Computed values

r²SCAN + T-matrix and Boltzmann transport gives the point defect Al_Zn in ZnInGaO4 (R3m) (orientationally averaged, ordered configuration, +1 charge state, without scattering by free carriers) (remark: this method missed its lab check on dopants that give free carriers; the defect's scattering is probably a little low; the real, disordered material conducts heat much less well) a lattice thermal conductivity at 300 K (1e17 defects/cm³) of 24.8 W/(m K), a lattice thermal conductivity at 300 K (1e18 defects/cm³) of 24.7 W/(m K), a lattice thermal conductivity at 300 K (1e19 defects/cm³) of 24.5 W/(m K), a lattice thermal conductivity at 300 K (1e20 defects/cm³) of 22.5 W/(m K) and a lattice thermal conductivity at 300 K (1e21 defects/cm³) of 15.5 W/(m K).
scalar-relativistic PBE0 gives an isolated pair of neutral P and Cl atoms (lowest electronic state found, head-on collision, by centre-of-mass energy) (remark: not checked against measurements) a distance of closest approach (at 1000 eV) of 0.4282 Å and a distance of closest approach (at 3000 eV) of 0.2632 Å.
r2SCAN gives Ru-site Cr at the energy barrier top for 1/3[1-100] shear on (0001) in Ru (P63/mmc) (remark: not checked against measurements; this method probably overstates the magnetism) a segregation energy (on the site nearest the fault plane, negative if bound) of -0.163 eV and a change in the fault energy per 1% of sites (estimated for a dilute random solution) of -9.7 mJ/m².
HSE06 predicts that the point defect W_i in 4H-SiC (in the most stable geometry along its diffusion pathway) (remark: a rival form or path lies close; not checked against measurements) has a relaxation volume (charge 0) of 14.7 Å³.
RPBE//rev-vdW-DF2 gives adsorbed SiBr on tetragonal MoSi2(112) (Si termination, 12.1 O/nm² preadsorbed) (in-plane cell area 1.24 nm²) (remark: the same calculation in rev-vdW-DF2 missed its lab check on clean surfaces; the surface itself rearranges; the layer has a lower arrangement that the search missed; may include a further rebuilding of the surface) a formation energy (against SiH4(g), HBr(g) and H2(g)) of 0.48 eV and a change in adsorption energy from the clean surface (positive if weaker) of 1.16 eV.
HSE06 gives an N vacancy with added O near the interface of SiO2 on the polar faces of GaN (Ga-face GaN(0001)/SiO2, interface no. 1, 1.3 Å on the GaN side) (remark: one site in one model; the defect moves or rebonds away from this site; includes a wider rearrangement of the stack; not checked against measurements) a binding energy (positive if bound) relative to a free O atom (charge 0 before and after) of 6.94 eV, a binding energy (positive if bound) relative to a free O atom (charge -1 before and after) of 6.95 eV and a binding energy (positive if bound) relative to a free O atom (Fermi level at the CBM of GaN) of 6.95 eV.
r2SCAN gives D022-TiGa3 (remark: not checked against measurements) an electron-phonon coupling constant λ of 0.232, a transport electron-phonon coupling constant λ_tr (along a) of 0.258, a transport electron-phonon coupling constant λ_tr (along c) of 0.230 and a logarithmic average phonon energy ω_log of 18.8 meV.
CCSD(T)//ωB97X-D3(BJ) gives I⁻ production by DEA to gas-phase CrI3 with CrI2 as the neutral fragment (remark: not checked against measurements; some of this molecule's thresholds have a large triples correction) a thermochemical threshold energy at 0 K of -1.38 eV.
r²SCAN ΔSCF on r²SCAN+rVV10 geometries gives an S atom (bonded to 2 Si and Co of the surface) of reacted COS (split into CO (on Co) and S (on Co and Si)) on clean Si-Co-Si trilayer-terminated CoSi2(111) (at a coverage of 0.91/nm²) (remark: not checked against measurements; other products may be lower) a core-level S 2p3/2 binding-energy shift (relative to S bonded to C in gaseous COS, after adding the adsorbate-free surface's work function) of -4.16 eV, an initial-state part of the S 2p3/2 shift (relative to S bonded to C in gaseous COS, after adding the adsorbate-free surface's work function) of 0.04 eV and a final-state (screening) part of the S 2p3/2 shift (relative to S bonded to C in gaseous COS, after adding the adsorbate-free surface's work function) of -4.20 eV.
DD-PBE0 on HSE06 geometries gives the point defect F_O in rutile TiO2 (charge 0, spin 1/2, about Cs symmetry, nucleus: F with 3 Ti at 2.08 to 2.14 Å, part of the defect, 2.08 Å from the atom with the most spin) an isotropic ¹⁹F hyperfine coupling a of -4.02 MHz, an axial ¹⁹F hyperfine coupling b (A∥ = a + 2b) of 12.9 MHz and a net spin on the atom (in its Voronoi cell) of 0.015 electrons.
transition-state theory on r²SCAN+rVV10 (no better than guessing on published processes) predicts that the initial uptake of tricarbonyl(trimethylenemethane)ruthenium after the inhibitor 1,2,4-triazole (100 Pa; a full layer wherever it stays) on bare Ru(0001) vs. a-SiO2 (4.1 OH/nm²) (at 10 Pa precursor) (remark: this method missed its lab check on sticking probabilities; first steps on ideal surfaces, not a film's selectivity; one patch of a glass that a learned potential made; the reference surface relaxed to a lower form; the slab has a lower form; this approach missed its lab check on selectivity; uptake on Ru(0001) may be too high) has a log10 of the uptake rate on Ru(0001) over that on SiO2 (150 °C) of 1.5.
r²SCAN+rVV10 gives single Cr atom on free-standing monolayer 1H-MoS2 with a single Mo vacancy (adsorbed state, relaxed) (remark: this method missed its lab check) a distance from the sheet's mid-plane of 0.00 Å.